r2SCAN+rVV10 predicts that monoclinic AlCl4H (C2/c) has a mean electron effective mass of 1.90 m_e.